First-principles data

| Crystal | Case | Method | Remark | Result |
|---|---|---|---|---|
| substrate-free Hf₀.₅Zr₀.₅O₂ film 5 cation layers thick, cut parallel to the (101) plane of the tetragonal P42/nmc crystal | 3.6 × 3.6 × 5.2 Å cell setting, Hf/Zr ordered in alternate layers, 1 excess O bound as peroxide per 45 Å² of each surface | one-shot HSE06 on r2SCAN+rVV10 orbitals and geometries | not checked against measurements; the bare film is only metastable | adsorption energy per O atom as peroxide, relative to the bare film and O₂ (negative if favorable) 0.010 eV; ionisation energy change ΔIE from the bare film (bulk band-edge reference, two-face average) 0.61 eV |
| elementary step CH₃C(CH₃)CH₃* → CH₃C(CH₂)CH₃* + H* on the Si termination of tetragonal WSi₂(112) at 7.2 nm⁻² N precoverage | slab area 1.24 × 10⁻¹⁴ cm² per cell | rev-vdW-DF2 | the surface itself rearranges | d(C–H) at the transition state for the bond being cleaved 1.88 Å; absolute value of the transition-state imaginary frequency, frozen slab 230 cm^-1; net charge on the adsorbate at the saddle point (Bader partitioning) -0.49 e; ZPE(TS) − ZPE(reactant state) -0.13 eV |
| O_i near the Al₂O₃/GaN(0001) interface | 5.4 Å into the GaN from interface 2, the N face, (000-1), of GaN against Al2O3, bonded to 4 Ga at charge +2, bonded to 2 Ga + 1 N at charge 0 | HISS | one site in one model; includes a wider rearrangement of the stack; the defect moves or rebonds away from this site; the same calculation in HSE06 missed its lab check | effective U for charge state +1 0.36 eV |
| amorphous In-Ga-Zn oxide (In:Ga:Zn = 1:4:1) | O atom (bonded to 4 Ga; to 3 Ga without the defect; 2.71 Å from the defect) at interstitial H (charge -1; as H on metal; nearest metals Ga at 1.5 Å, Ga at 2.6 Å, Ga at 2.6 Å, In at 2.9 Å and Zn at 3.2 Å) | r2SCAN | not checked against measurements; a learned potential made the glass; usually not the lowest form at this charge; includes a lasting rearrangement of the glass; without the cell's charged background, about 0.2 eV higher per unit of positive charge; with the core hole its sign may differ | initial-state chemical shift of the O 1s binding energy from its mean in the defect-free film 0.19 eV; ΔEB(O 1s, initial state) with respect to the same site in the defect-free cell 0.21 eV |